Li3ScF2Cl4 (I4/mmm, no. 139) by PBE (remark: doubtful) => average electron effective mass 2.72 m_0